{"formula": "α-Al2O3", "sg": "R-3c", "case": "Zn on Al's site next to interstitial H, in its lowest form at each charge", "xc": "HSEsol", "remark": "the supercell may bias an open shell's anisotropy; not checked against measurements", "∂E^f/∂ε_biax, (001) plane, tensile ε > 0, q = +1, EF = VBM [meV/%]": -151, "lowest slope of formation energy vs. tensile strain among defect orientations, uniaxial stress along [100], charge +1, Fermi level at the valence band maximum [meV/%]": -95, "max ∂E_form/∂ε for [100] uniaxial stress, tension positive, maximum taken over orientations, charge state q = +1, εF = VBM [meV/%]": -31}
{"formula": "h-BN", "sg": "P63/mmc", "case": "Si on B's site next to a vacancy of B, at the measured lattice, charge -3, spin 1/2, about C1 symmetry, nucleus: N with 2 B at 1.41 to 1.45 Å and 1 Si at 1.71 Å, 1.71 Å from the atom with the most spin", "xc": "DD-PBE0 on HSE06 geometries", "remark": "the sign means little, as η is near 1", "¹⁴N nuclear quadrupole coupling constant [MHz]": -0.42}
{"formula": "bare Ru(0001)", "case": "C atom (bonded to O and Co) of intact adsorbed Co(CO)3(NO), coverage 0.99 per nm²", "xc": "r²SCAN+rVV10", "remark": "partly dissociated, with a bond stretched by over 18%", "d_C-O [Å]": 1.14, "d_C-Co [Å]": 1.75, "z − z(top heavy atom of the adsorbate-free surface) [Å]": 3.8}
{"formula": "cubic yttrium oxide", "case": "point defect Bi_Y, charge +1, spin 1/2, on the Y site with 6 O at a mean 2.28 Å, about S6 symmetry, nucleus: Y with 6 O at 2.22 to 2.37 Å, 3.55 Å from the atom with the most spin, mean of 6 alike", "xc": "DD-PBE0 on HSE06 geometries", "remark": "this charge is never the stable one", "N↑ − N↓ in the atom's Voronoi cell [electrons]": 0.002}
{"formula": "H loss from Ta(CH3)3Cl2* to give Ta(CH2)(CH3)2Cl2* and H* on the Si-terminated (10-12) facet of TaSi2 already carrying 6.5 I adatoms per nm²", "case": "1.53 nm² of surface per periodic cell", "xc": "r²SCAN+rVV10//rev-vdW-DF2", "remark": "the same calculation in rev-vdW-DF2 missed its lab check on clean surfaces' barriers; the surface itself rearranges; an adsorbed state may be short-lived; the layer rearranges into a higher form than its reference, and a lower one may exist; the search may have missed a lower arrangement of the layer", "Ea from the adsorbed reactant [eV]": 2.41}
{"formula": "an N vacancy near the interface of SiO2 on GaN(1-100)", "case": "0.5 Å into the GaN from interface 1, at a site bonded to 3 Ga + 1 Si", "xc": "DFT-HSE06", "remark": "one site in one model; includes a wider rearrangement of the stack; the carrier is trapped on other atoms nearby; this method missed its lab check", "disproportionation energy U_eff for 2 D^q → D^(q+1) + D^(q−1), q = +1 [eV]": 1.59, "disproportionation energy U_eff for 2 D^q → D^(q+1) + D^(q−1), q = 0 [eV]": 0.06, "disproportionation energy U_eff for 2 D^q → D^(q+1) + D^(q−1), q = -1 [eV]": 1.15}
{"formula": "bare (110)-oriented tantalum surface", "case": "ordered monolayer of the alkyne C10H18 (R-C≡CH → RCC* + ½ H2, R = octyl), areal density 3.72 nm⁻², 2-molecule supercell", "xc": "optB88-vdW on rev-vdW-DF2 geometries", "remark": "not checked against measurements", "energy of reaction per attached molecule starting from the unfunctionalised substrate and the gas (negative if downhill) [eV]": -4.67}
{"formula": "tungsten disilicide", "sg": "I4/mmm", "case": "migration of the phosphorus interstitial, via kick-out of Si by P, along the fastest diffusion direction, [001]", "xc": "r²SCAN+rVV10 + harmonic transition-state theory on rescaled r²SCAN geometries and vibrations", "remark": "not checked against measurements; most of the impurity would be trapped at vacancies, so a measured diffusivity would be lower; reaching this path from the most stable site may cost more", "base-10 logarithm of the diffusivity D (m²/s) at 100 °C": -22.8, "base-10 logarithm of the diffusivity D (m²/s) at 400 °C": -15.4, "base-10 logarithm of the diffusivity D (m²/s) at 800 °C": -11.8, "apparent activation energy of the diffusion coefficient at 400 °C [eV]": 1.25, "log10 of the diffusion pre-exponential factor D0 (m²/s) at 400 °C": -6.0}
{"formula": "short-circuited Pt/o-Hf0.5Zr0.5O2/Pt heterostructure (polar Pca2_1 phase, all layers (111)-oriented)", "case": "6 cation planes thick, ordered alloy, fcc Pt strained to fit the film, abrupt single-domain model, polarization counted from cubic fluorite, with Si in place of all the outermost cations at its top interface", "xc": "LDA on r²SCAN+rVV10 geometries", "remark": "not checked against measurements; an electrode reconstructed; an energy is sensitive to the k-mesh", "energy per unit area for upward polarization relative to downward [J/m^2]": 0.64}
{"formula": "Sn on Ga's site with added H near the interface of amorphous Al2O3 on β-Ga2O3(-201)", "case": "site 2.3 Å deep in the β-Ga2O3 layer from interface 1", "xc": "DFT-HSE06", "remark": "one site in one model; its depth differs with its charge; not checked against measurements", "binding energy (positive if bound) relative to interstitial H 4.3 Å into the β-Ga2O3 (Fermi level at the VBM of β-Ga2O3) [eV]": -0.28, "binding energy (positive if bound) relative to interstitial H 4.3 Å into the β-Ga2O3 (Fermi level at mid-gap of β-Ga2O3) [eV]": -0.28, "binding energy (positive if bound) relative to interstitial H 4.3 Å into the β-Ga2O3 (Fermi level at the CBM of β-Ga2O3) [eV]": -0.28}
{"formula": "monoclinic hafnium oxide", "sg": "P2_1/c", "case": "Sn_Hf–Lu_Hf complex, charge -1, atom: Lu with 7 O at 2.15 to 2.35 Å, part of the defect", "xc": "DFT-r2SCAN", "QTAIM atomic charge of Lu in the ground state [e]": 2.21}
{"formula": "bare (111)-oriented iridium surface", "case": "C atom (bonded to H and 2 C, and to Ir of the surface; C-C 1.48 to 1.51 Å, C-surface Ir 2.10 Å; one of 3 alike) of intact adsorbed RuCp2, adsorbed at a surface density of 0.98 × 10¹⁴ per cm²", "xc": "RPBE ΔSCF on r²SCAN+rVV10 geometries", "remark": "its lab check passed, but had no case like this; partly dissociated, with a bond stretched by over 18%; at best metastable, as a reacted form is lower", "C 1s core-level binding energy relative to EF (calibrated against one experimental peak) [eV]": 283.72}
{"formula": "amorphous oxide of In and Zn in the atomic ratio 1:3", "case": "Zn atom (bonded to 4 O; 2.67 Å from the defect) at interstitial H (charge -1; as a hydroxyl; nearest metals Zn at 2.5 Å, Zn at 2.6 Å, Zn at 2.7 Å, Zn at 2.7 Å and In at 2.9 Å)", "xc": "DFT-r2SCAN", "remark": "such values missed their lab check; a learned potential made the glass; it may ionize in a larger cell; metals trap two of the electrons, and in HSE06 such forms are almost never as stable as charge +1; includes a lasting rearrangement of the glass", "QCC C_Q for Zn-67 [MHz]": 11.0, "electric field gradient asymmetry parameter": 0.67}
{"formula": "w-aluminum nitride", "case": "point defect Mo_Al, charge +2, spin 1/2, about Cs symmetry, nucleus: Mo with 4 N at 1.88 to 1.95 Å, part of the defect and with the most spin", "xc": "DD-PBE0 on HSE06 geometries", "N↑ − N↓ in the atom's Voronoi cell [electrons]": 0.759}
{"formula": "CHCCHC adsorbed on the Al/Ru-terminated RuAl(110) surface", "xc": "optB88-vdW//rev-vdW-DF2", "remark": "the same calculation in rev-vdW-DF2 missed its lab check", "reaction energy of formation from gaseous CH4 and gaseous H2 [eV]": 4.74}
{"formula": "gaseous EtCOOH", "case": "name: propionic acid", "xc": "binary-encounter-Bethe (BEB) theory on G0W0 levels//ωB97X-D3(BJ)", "remark": "not checked against measurements", "electron-impact total ionization cross section (TICS) at 100 eV [Å²]": 10.7, "electron-impact total ionization cross section (TICS) at 200 eV [Å²]": 8.88, "electron-impact total ionization cross section (TICS) at 500 eV [Å²]": 5.39, "electron-impact total ionization cross section (TICS) at 1000 eV [Å²]": 3.31}
{"formula": "H/Si(001)-(2×1) (fully covered apart from the reacting sites)", "case": "band of the symmetric Si-H stretch of SiH3 bonded to Si (one mode per cell) at the reacting site after the step SiH3CH3(g) → SiH3* + CH3* (at the two atoms of one dimer (bare Si and bare Si)), cell covering 2.4 square nanometres", "xc": "r²SCAN+rVV10", "remark": "not checked against measurements; the product may have lower forms", "infrared intensity I⊥ (per cell, field perpendicular to the surface plane) [km/mol]": 30}
{"formula": "zinc blende ZnO with Ti on 4.17% of the cation sites and compensating vacancies on 4.17% of the cation sites", "case": "stress-free, one quasi-random Zn44Ti2O48 cell", "xc": "r²SCAN+rVV10", "remark": "not checked against measurements", "a lattice parameter [Å]": 4.543}
{"formula": "an extra Ti atom in silicon-rich hydrogenated amorphous silicon nitride (SiN:H) with 13% H", "case": "mean over cells' lowest sites", "xc": "DD-PBE0 on r²SCAN geometries", "remark": "not checked against measurements; the glass is a bond-switching model; the guest binds to a flaw of the glass in some cells; charge or spin leaves the guest in some cells; an electronic state is unsure; inside a band", "E(3+/4+) - E_VBM [eV]": -0.58}
{"formula": "titanium nitride", "sg": "Fm-3m", "case": "close-packed step with a square microfacet (A-step) on the Ti termination of the (111) surface, vicinal (113), terrace width = 4.3 Å, step height = 1 layer, unreconstructed, minimum-energy edge termination (PBEsol, midpoint μ), CN_min = 3 (N), N excess vs bulk + terraces = 1.3 atoms/period", "xc": "RPBE on rescaled PBEsol geometries", "remark": "the same calculation in r2SCAN+rVV10 missed its lab check; the unreconstructed terrace may be unstable against steps", "step formation energy per period at chemical potentials midway between the elemental limits [meV]": -751, "ledge energy per unit length at the centre of the chemical potential window set by the pure elements [meV/Å]": -248.1, "E_step per period (Ti-rich, μ_Ti = μ of pure Ti) [meV]": 1295, "E_step per period (N-rich, μ_N = μ of pure N) [meV]": -2797}
{"formula": "HZO", "sg": "P-1", "case": "point defect Re_Hf, ordered alloy", "xc": "DFT-HSE06", "highest stable charge q [e]": 3, "lower end of the stable charge-state range [e]": -3}
{"formula": "reaction Al(CH3)* → Al* + CH3* on Al-terminated Al3Ti(110) precovered with 5.7 Al(CH3) per nm²", "case": "1.4 nm² of surface per periodic cell", "xc": "harmonic transition-state theory on rev-vdW-DF2", "remark": "this method missed its lab check on clean surfaces' barriers; the layer rearranges into a lower form than its reference; the layer has a lower arrangement that the search missed; the barrier may be too high, as the path starts above the reactants' lowest state; the saddle has no imaginary mode on a rigid slab; the search may have missed a lower arrangement of the layer", "log10(k_rev/s⁻¹) at 300 °C, per site at unit coverages": 6.8}
{"formula": "titanium disilicide", "sg": "Fddd", "case": "freestanding 2.98 nm thick membrane with (001) surface orientation, made, a shortest and c longest, 14 atomic planes, 5.1 ordered F adatoms per nm² on the top side, I ∥ [1-10] at 300 K", "xc": "RPBE on rescaled r²SCAN geometries", "remark": "not checked against measurements", "ballistic-limit G/W [G₀/nm]": 17.7, "ballistic conductance per unit area [×10¹⁵ S/m²]": 0.456, "ballistic conductance per area normalized to the bulk value": 0.743, "ratio of electrical conductivity to that of the bulk for a common constant relaxation time": 0.561, "ballistic conductance relative to the clean film along the same crystal direction": 0.972}
{"formula": "gas-phase dissociative electron attachment e⁻ + PdF(acac) → Pd(acac) + F⁻", "case": "acac: acetylacetonato", "xc": "ωB97M-V//ωB97X-D3(BJ)", "remark": "not checked against measurements", "thermochemical threshold at 0 K [eV]": 0.09}